Computed values

Q: What does r2SCAN meta-GGA give for AlGaZnO$_4$ (#160) (remark: without LO-TO splitting)?
A: The highest Γ-point phonon frequency is 751 1/cm.

Q: What does r2SCAN meta-GGA give for MnSiO3 (R-3) (-0.8% biaxial strain in the (0001) plane) (remark: without LO-TO splitting)?
A: The highest Γ-point phonon frequency is 799 1/cm.

Q: What does DFT-LDA give for VCo$_2$Zn (#123) (remark: without LO-TO splitting)?
A: The highest Γ-point phonon frequency is 298 1/cm.

Q: What does DFT (PBEsol) give for YIrPO (P4/nmm) (remark: without LO-TO splitting)?
A: The highest Γ-point phonon frequency is 502 1/cm.

Task: estimate the MACE-MPA-0 (machine-learned potential) result for Mn2Al2Ge (P-3m1) (remark: without LO-TO splitting).
Answer: highest Γ-point phonon frequency 317 1/cm

Q: What does DFT (PBEsol) give for CsTlK$_2$I$_4$ (#10) (remark: without LO-TO splitting)?
A: The highest Γ-point phonon frequency is 117 1/cm.

Task: estimate the vdW-DF-C09 result for Ca$_6$InGaO$_2$ (#225) (at 4 GPa) (remark: without LO-TO splitting).
Answer: highest Γ-point phonon frequency 376 1/cm

Q: What does DFT (PBEsol) give for Fr2CsH3 (I4/mmm) (remark: without LO-TO splitting)?
A: The highest Γ-point phonon frequency is 591 1/cm.